transition-state theory on rev-vdW-DF2//r2SCAN+rVV10 (no better than guessing on published processes) gives the initial uptake of MoCl5 after the inhibitor butanal (100 Pa; a layer with a one-molecule gap in each cell wherever it stays) on clean Mo(110) vs. amorphous SiO2 with 4.1 OH/nm² (p_precursor = 10 Pa) (remark: this method missed its lab check on sticking probabilities; first steps on ideal surfaces, not a film's selectivity; one patch of a glass that a learned potential made; the limits are for a further step that takes 1 s or no time; the slab has a lower form; this approach missed its lab check on selectivity; uptake on Mo(110) is rough; uptake on SiO2 may be too low) a lower limit of log10 of the uptake rate on Mo(110) over that on SiO2 (250 °C) of -3.7, a lower limit of log10 of the uptake rate on Mo(110) over that on SiO2 (400 °C) of -2.9, a lower limit of log10 of the uptake rate on Mo(110) over that on SiO2 (550 °C) of -3.6, a upper limit of log10 of the uptake rate on Mo(110) over that on SiO2 (250 °C) of 2.0, a upper limit of log10 of the uptake rate on Mo(110) over that on SiO2 (400 °C) of 2.5 and a upper limit of log10 of the uptake rate on Mo(110) over that on SiO2 (550 °C) of 2.6.
scalar-relativistic MP2 predicts that an isolated Ca⁰–Ca⁰ atom pair (pair energy minus the sum of the isolated-atom energies, lowest state found) (remark: not checked against measurements; less sure, as one determinant describes the pair poorly) has an interaction energy (0.25 Å apart) of 5006.1 eV, an interaction energy (1.6 Å apart) of 13.92 eV, an interaction energy (3.25 Å apart) of 0.841 eV, an interaction energy (3.5 Å apart) of 0.554 eV and an interaction energy (3.75 Å apart) of 0.405 eV.
ωB97M-V//PBE0-D3(BJ) gives the gas-phase reaction MoEt4 → MoHEt3 + C2H4 (remark: not checked against measurements) a reaction enthalpy at 298 K of 121.0 kJ/mol, a Gibbs energy of reaction at 298 K and 1 bar of 72 kJ/mol, a Gibbs energy of reaction at 500 K and 1 bar of 36 kJ/mol and a Gibbs energy of reaction at 700 K and 1 bar of 1 kJ/mol.
HSE06 ΔSCF on r2SCAN geometries gives an Al–H defect pair (Al_Si–H_i) in β-silicon nitride (charge 0, atom: Al with 4 N at 1.80 to 1.92 Å, part of the defect) (remark: such values missed their lab check, which had only other elements) a core-level Al 2p binding-energy shift (relative to Al on Si's site at charge -1) of 0.94 eV.
HSE06 on r2SCAN geometries gives 4H-SiC:B (P63mc, [B] = 3.0×10²¹ cm⁻³, 6.25% of Si sites) (neutral dopant in a periodic supercell, hexagonal site with 4 C neighbors, undoped r2SCAN lattice parameters, 3m site symmetry, without SOC) (remark: not checked against measurements; another form is close in energy, and other methods may prefer it) a shift of the valence band edge on doping (aligned at the host's cores) of 0.449 eV, a spectral weight kept by the valence band edge of 85 %, a share of the valence band edge on B of 3.8 %, a shift of the conduction band edge on doping (aligned at the host's cores) of 0.243 eV, a spectral weight kept by the conduction band edge of 99 % and a share of the conduction band edge on B of 0.6 %.
HSE06 predicts that near-interfacial V_O in an amorphous Al2O3/InGaZnO4 bilayer, both layers amorphous (interface 2, depth 1.6 Å into a-InGaZnO4, CN(In) = 2, CN(Zn) = 2) (remark: one site in one model; one charge is only metastable; the glass itself may hold the carrier; includes a wider rearrangement of the stack; not converged with the cell's size; a lower structure may be missing; this method missed its lab check; includes rebonding) has a vertical level above valence band of amorphous InGaZnO4 (charge +1 to +2) of 1.42 eV, a relaxation energy after the vertical transition (charge +1 to +2) of 1.88 eV and a mass-weighted displacement ΔQ between the charge states (+2/+1) of 13.0 amu^½ Å.
B2GP-PLYP-D3(BJ)//ωB97X-D3(BJ) gives the gas-phase ion-pair formation e⁻ + AlCl2(OSiMe3) → AlCl(OSiMe3)⁺ (rearranged) + Cl⁻ + e⁻ (remark: not checked against measurements) a thermochemical threshold energy at 0 K of 8.27 eV.
transition-state theory on optB88-vdW//r2SCAN+rVV10 predicts that the reaction O-H* + Hf(MeCp)2Me(OMe) → O-Hf(MeCp)2(OMe)* + CH4 (Hf(MeCp)2Me(OMe) = methoxo(methyl)bis(methylcyclopentadienyl)hafnium) on amorphous Ta2O5 surface bearing 4.7 OH groups per nm² (in-plane cell area 1.27 nm², pressure of the gas 10 Pa) (remark: r2SCAN+rVV10 missed its lab check on sticking probabilities; one patch of a glass that a learned potential made; the slab has a lower form) has a log10 of the reverse rate constant in s⁻¹ (250 °C) of -8.1 and a log10 of the reaction probability per collision (250 °C) of 0.0.
TASK gives Ni2Si2Y (I4/mmm) (remark: not checked against measurements) a Fermi surface area summed over both spins of 29.4 Å⁻², a mean Fermi velocity of 5.81 ×10⁵ m/s and a density of states at the Fermi level of 0.584 states/(eV atom).
LAK on r2SCAN geometries predicts that an In atom (bonded to 4 O; 3.72 Å from the defect) at an O vacancy holding one H (charge +1; as H on metal; the missing O was bonded to 2 In, 1 Ga and 1 Zn; nearest metals Ga at 1.8 Å, Zn at 2.0 Å, In at 2.5 Å, In at 3.1 Å and In at 3.7 Å) in reduced-density amorphous InGaZnO4 (ρ = 5.24 g cm⁻³) (remark: such values missed their lab check, which had only other elements; a learned potential made the glass; the sign means little, as η is near 1) has a quadrupole coupling C_Q of ¹¹⁵In of -246 MHz.
rev-vdW-DF2 gives the reaction of adsorbed NH3 with adsorbed F to produce adsorbed NH2 and HF on the Mo/N-terminated (001) surface of β-Mo2N (remark: this method missed its lab check; the program warned about an electronic state; a lower minimum lies just before the saddle) an activation barrier from the separately adsorbed reactants of 1.25 eV.
r2SCAN+rVV10 predicts that an inhibitor layer of butylphosphonic acid (bound by BuPO3H2 + OH* → PC4H10O3* + H2O) on amorphous HfO2 surface bearing 6.7 OH groups per nm² (0.8 molecules per nm² in a 1.19 nm² surface cell) (remark: one patch of a glass that a learned potential made; sensitive to the site; some protons have moved) has a highest occupied level of the slab (relative to vacuum) of -5.68 eV and a lowest unoccupied level of the slab (relative to vacuum) of -1.39 eV.
r2SCAN+rVV10 gives SiMe2(NMe2)2 adsorbed on bare α-MoO3(010) (coverage 0.77 per nm², intact) (remark: the gap nearly closes, so it's sensitive to the cell and method; at best metastable, as a reacted form is lower in r2SCAN+rVV10) a net Bader charge on the adsorbate of 0.67 e, a vacuum level shift on adsorption of -1.92 eV and a magnitude of the adsorbate's Hirshfeld spin moment of 0.64 μB.
transition-state theory on r2SCAN-D4//ωB97M-V predicts that the gas-phase reaction TaH5 + NH3 → TaH4(NH2) + H2 (remark: not checked against measurements; the reactants first form a complex; the barrier from the reactants' complex may be much higher) has a log10 of the rate per molecule in s⁻¹ under 100 Pa of the co-reactant (400 °C) of 6.8.
r2SCAN+SOC + Boltzmann transport with a constant mean free path gives GeRhY (Pnma) (r2SCAN-optimized geometry with lattice parameters b < a < c) (remark: the same calculation in r2SCAN missed its lab check) an apparent carrier density from the size of the mean Hall coefficient at 295 K of 14.3 ×10²² cm⁻³ and a Hall mobility at 295 K per nm of mean free path of 0.189 cm²/(V s).
RPBE//rev-vdW-DF2 gives SiH(CH3)3(a) → Si(CH3)3(a) + H(a) on the Ru(0001) surface with a preadsorbed silicon density of 11.8 atoms/nm² (A = 1.02 nm²) (remark: the surface itself rearranges; counts from the reactant's rearranged layer; the clean surface's value is doubtful) an energy of the transition state less that on the clean surface, both relative to the gas of 0.23 eV.